Relaxed structures from a DFT study of a free-standing (112) film of 16 cation layers cut from tetragonal (P42/nmc) ZrO2; indexed on a 3.6 × 3.6 × 5.2 Å cell, bare

They can include metastable forms, forms that only their symmetry keeps from distorting, and reference structures, such as a clean host or a free molecule. Many lattices were held, and may come from another functional. Learned potentials proposed many of the starting structures, and made any amorphous part.

A film (64 O and 32 Zr atoms), relaxed in r2SCAN+rVV10:
96
Lattice="5.0837 0 0 0 7.2749 0 0 0 41.8" pbc="T T F"
O 1.327 1.985 7.005
O 4.173 4.902 7.044
O 3.784 2.101 7.201
Zr 2.52 0.403 7.438
Zr 2.611 3.771 7.478
O 1.667 5.773 7.545
O 4.32 0.005 8.363
Zr 5.082 1.968 8.778
Zr 5.06 5.441 8.81
O 1.271 3.657 9.113
O 1.788 0.797 9.221
O 3.791 3.73 9.235
O 1.271 5.794 10.615
O 4.373 1.389 10.66
O 3.811 5.899 10.757
Zr 2.516 4.094 10.923
Zr 2.558 0.286 11.078
O 1.831 2.263 11.52
O 4.37 3.768 11.988
Zr 5.077 5.722 12.469
Zr 5.082 1.969 12.598
O 1.279 0.119 12.77
O 1.835 4.661 12.844
O 3.818 0.252 12.874
O 1.274 2.295 14.291
O 4.389 5.17 14.321
O 3.818 2.419 14.418
Zr 2.538 0.584 14.559
Zr 2.545 4.098 14.679
O 1.849 6.056 15.198
O 4.386 0.278 15.636
Zr 5.081 2.238 16.146
Zr 0.001 5.753 16.274
O 1.279 3.911 16.407
O 1.846 1.172 16.498
O 3.818 4.044 16.528
O 4.389 1.677 17.982
O 1.275 6.077 17.952
O 3.82 6.207 18.076
Zr 2.542 4.367 18.205
Zr 2.542 0.609 18.33
O 1.843 2.569 18.847
O 4.385 4.062 19.291
Zr 5.082 6.022 19.808
Zr 0.001 2.264 19.934
O 1.279 0.423 20.062
O 3.818 0.555 20.187
O 1.847 4.955 20.156
O 1.275 2.586 21.61
O 4.388 5.46 21.641
O 3.82 2.717 21.734
Zr 2.542 0.876 21.862
Zr 2.54 4.393 21.987
O 1.842 6.353 22.503
O 4.385 0.571 22.948
Zr 5.083 2.53 23.467
Zr 0 6.047 23.591
O 1.278 4.207 23.72
O 1.847 1.463 23.815
O 3.817 4.338 23.845
O 4.388 1.966 25.299
O 1.276 6.37 25.269
O 3.821 6.502 25.389
Zr 2.543 4.659 25.523
Zr 2.539 0.9 25.65
O 1.842 2.86 26.159
O 4.391 4.357 26.598
Zr 0.002 6.314 27.117
Zr 5.08 2.553 27.239
O 1.276 0.718 27.378
O 3.816 0.842 27.507
O 1.846 5.242 27.476
O 1.277 2.884 28.923
O 3.821 3.017 29.027
O 4.375 5.75 28.953
Zr 2.54 1.165 29.199
Zr 2.535 4.689 29.327
O 1.826 6.643 29.807
O 4.373 0.872 30.276
Zr 0.015 2.848 30.719
Zr 5.058 6.315 30.875
O 1.268 4.511 31.039
O 1.831 1.745 31.138
O 3.813 4.616 31.183
O 4.329 2.337 32.577
O 1.25 6.68 32.562
O 3.814 6.752 32.686
Zr 2.541 1.165 33.018
Zr 2.518 4.966 32.989
O 1.777 3.129 33.432
O 4.213 4.635 34.25
Zr 0.07 6.639 34.321
Zr 5.063 2.73 34.36
O 1.245 1.033 34.596
O 3.872 1.149 34.795
O 1.633 5.508 34.754
